Calculated properties

Compound  Method  Remark  Result
MoSi2N4 on Mo0.5W0.5S2  HSE06 with r2SCAN's spin-orbit shift  -  computed band gap Eg of the bottom layer 2.05 eV; computed band gap Eg of the top layer 2.40 eV
1L-AlOCl/1L-MoSe2  HSE06 with r2SCAN's spin-orbit shift  -  computed band gap Eg of the bottom layer 1.79 eV; computed band gap Eg of the top layer 7.51 eV
1L-Bi2Te3/1L-MoTe2  HSE06 with r2SCAN's spin-orbit shift  unreliable, as it has next to no gap  computed band gap Eg of the bottom layer 1.37 eV
1L-MoxW1−xSe2 (x = 0.5)/1L-MoS2  HSE06 with r2SCAN's spin-orbit shift  -  computed band gap Eg of the bottom layer 2.07 eV; computed band gap Eg of the top layer 1.76 eV
1L-MgBr2/1L-WSTe  HSE06 with r2SCAN's spin-orbit shift  -  computed band gap Eg of the bottom layer 1.65 eV; computed band gap Eg of the top layer 5.90 eV
1L-MgBr2/1L-MoxW1−xTe2 (x = 0.75)  HSE06 with r2SCAN's spin-orbit shift  -  computed band gap Eg of the bottom layer 1.33 eV; computed band gap Eg of the top layer 5.90 eV
1L-Mg(OH)2/1L-MoSTe  HSE06 with r2SCAN's spin-orbit shift  -  computed band gap Eg of the bottom layer 1.49 eV; computed band gap Eg of the top layer 4.69 eV
WSTe on Mo0.75W0.25Se2  HSE06 with r2SCAN's spin-orbit shift  -  computed band gap Eg of the bottom layer 1.78 eV; computed band gap Eg of the top layer 1.65 eV
1L-MgAl2Se4/1L-MoSSe  HSE06 with r2SCAN's spin-orbit shift  -  computed band gap Eg of the bottom layer 1.94 eV; computed band gap Eg of the top layer 2.10 eV
1L-In2Se3-oct/1L-GaSe  HSE06 with r2SCAN's spin-orbit shift  -  computed band gap Eg of the bottom layer 2.98 eV; computed band gap Eg of the top layer 1.50 eV
1L-ZrSeS/1L-PtSeS  HSE06 with r2SCAN's spin-orbit shift  -  computed band gap Eg of the bottom layer 2.11 eV; computed band gap Eg of the top layer 1.38 eV
1L-MoxW1−xS2 (x = 0.5)/1L-PtTeSe  HSE06 with r2SCAN's spin-orbit shift  -  computed band gap Eg of the bottom layer 1.13 eV; computed band gap Eg of the top layer 2.05 eV
1L-In2Se3-tet/1L-WTeSe  HSE06 with r2SCAN's spin-orbit shift  -  computed band gap Eg of the bottom layer 1.49 eV; computed band gap Eg of the top layer 1.50 eV
1L-WTeSe/1L-PtTeSe  HSE06 with r2SCAN's spin-orbit shift  -  computed band gap Eg of the bottom layer 1.13 eV; computed band gap Eg of the top layer 1.49 eV
1L-HfNCl/1L-WSi2N4  HSE06 with r2SCAN's spin-orbit shift  -  computed band gap Eg of the bottom layer 2.73 eV; computed band gap Eg of the top layer 3.37 eV
1L-WSeTe/1L-WTe2  HSE06 with r2SCAN's spin-orbit shift  -  computed band gap Eg of the bottom layer 1.14 eV; computed band gap Eg of the top layer 1.49 eV
Mo0.25W0.75Te2 on In2Se3-oct  HSE06 with r2SCAN's spin-orbit shift  unreliable, as it has next to no gap  computed band gap Eg of the bottom layer 1.50 eV; computed band gap Eg of the top layer 1.22 eV
1L-WSTe/1L-MoSi2N4  HSE06 with r2SCAN's spin-orbit shift  -  computed band gap Eg of the bottom layer 2.40 eV; computed band gap Eg of the top layer 1.65 eV
1L-ZrSeS/1L-MoxW1−xSe2 (x = 0.75)  HSE06 with r2SCAN's spin-orbit shift  -  computed band gap Eg of the bottom layer 1.78 eV; computed band gap Eg of the top layer 1.38 eV
1L-ScOBr/1L-MoO3  HSE06 with r2SCAN's spin-orbit shift  -  computed band gap Eg of the bottom layer 3.04 eV; computed band gap Eg of the top layer 4.83 eV
1L-MoxW1−xS2 (x = 0.75)/1L-WSeS  HSE06 with r2SCAN's spin-orbit shift  -  computed band gap Eg of the bottom layer 1.90 eV; computed band gap Eg of the top layer 2.06 eV
HfS2 on MgAl2S4  HSE06 with r2SCAN's spin-orbit shift  -  computed band gap Eg of the bottom layer 3.02 eV; computed band gap Eg of the top layer 2.01 eV
1L-phosphorene/1L-BiTeBr  HSE06 with r2SCAN's spin-orbit shift  unreliable, as it has next to no gap  computed band gap Eg of the bottom layer 1.41 eV; computed band gap Eg of the top layer 1.55 eV
1L-In2Se3-oct/1L-InSe  HSE06 with r2SCAN's spin-orbit shift  -  computed band gap Eg of the bottom layer 2.39 eV; computed band gap Eg of the top layer 1.50 eV